Task: estimate the HSE result for cubic Fr2KLuI6 (Fm-3m, No. 225).
Answer: calculated E_g 4.57 eV

Task: estimate the HSE result for tetragonal PaMo4O12 (I4/mmm, No. 139).
Answer: largest unsigned sphere-projected magnetic moment among molybdenum sites 0.67 Bohr magnetons and largest unsigned sphere-projected magnetic moment among protactinium sites 0.14 Bohr magnetons

Task: estimate the r²SCAN result for MoAlB MAB phase.
Answer: real relative permittivity (n² − k²) at 633 nm 18 and absorptive part ε_2 of the complex permittivity for 633 nm light 12

Q: What does r²SCAN give for Y3Mg3CuGa2 (P-62m)?
A: The mean atomic volume is 22.1 A^3/atom.

Q: What does r2SCAN+rVV10 give for orthorhombic Y3GaSe6 (Cmc2_1, No. 36)?
A: The electron effective mass along the c axis is 0.55 m_0, the electron effective mass along b is 0.75 m_0 and the electron mass parallel to the a-axis is 1.4 m_0.

Task: estimate the r2SCAN+rVV10 result for monoclinic Mn5Te8 (C2/m, No. 12).
Answer: ω_p 3.07 eV, root mean square (RMS) electron velocity on the Fermi surface 5.02 ×10⁵ m/s, ρλ 28.4 ×10⁻¹⁶ Ω m², minimum plasma energy ħω_p 2.72 eV, highest plasma frequency ω_p in any direction 3.41 eV and ρ × λ (best axis) 23.9 ×10⁻¹⁶ Ω m²

Q: What does r²SCAN give for LiPuClF4 (C2/m)?
A: The energy separation to the next valence band of the same spin is 0.00 eV.

Task: estimate the r²SCAN result for rhombohedral Sr2Mg5Zn12 (R-3m, No. 166).
Answer: E_form -0.14 eV per atom

Q: What does r²SCAN give for Mg3PdAg (Cmcm)?
A: The electric field gradient V_zz at Pd is -0.50 ×10²¹ V/m², the EFG asymmetry parameter η at the Pd site is 0.31, the magnitude of the Pd quadrupole coupling constant is 8.01 MHz, the max. NQR freq. (Pd) is 2.36 MHz, the electric field gradient V_zz at Ag is 0.36 ×10²¹ V/m² and the EFG asymmetry parameter η at the Ag site is 0.29.

Q: What does r²SCAN give for Ni2CoSb (P4/mmm)?
A: The average spin moment per Co atom including induced moments is 1.95 Bohr magnetons.

Task: estimate the r2SCAN shifted to the HSE06 gap result for CsTl2InF6 (R-3m).
Answer: direct optical absorption onset E_onset at 1 μm⁻¹ 5.67 eV, calculated absorption onset relative to the band gap 0.04 eV, direct optical absorption onset E_onset at 10 μm⁻¹ 5.75 eV, 589 nm absorption coefficient due to k-conserving transitions 0.00 per μm and ideal solar cell efficiency for a 0.5 μm thick absorber with direct absorption only 0.0 %

Task: estimate the r2SCAN+U result for tetragonal NiPtPoO6 (P4_2nm, No. 102).
Answer: O 2p PDOS per atom integrated over occupied states 4.9 and normalized first moment of the occupied O 2p projected density of states about E_F -3.52 eV

Task: estimate the r²SCAN result for CoNi2Bi2S2 (C2/m).
Answer: average Bader volume of Co 12.1 Å³, average Bader volume of Ni 12.3 Å³, average Bader volume of Bi 24.8 Å³ and average Bader volume of S 20.9 Å³

Q: What does r²SCAN give for monoclinic Ag5F2 (C2/m, No. 12)?
A: The Ag 4d PDOS per atom integrated over occupied states is 9.9, the normalized first moment of the occupied Ag 4d projected density of states about E_F is -4.00 eV, the F 2p PDOS per atom integrated over occupied states is 5.7 and the normalized first moment of the occupied F 2p projected density of states about E_F is -4.50 eV.

Task: estimate the r²SCAN result for the 99Ru Mössbauer spectrum of Ca2CoRu3B4 (P-4m2).
Answer: mean isomer shift δ with respect to metallic ruthenium -0.02 mm/s

Q: What does HSE give for monoclinic AgPdF4 (P2_1/c, No. 14)?
A: The largest unsigned sphere-projected magnetic moment among palladium sites is 0.63 Bohr magnetons.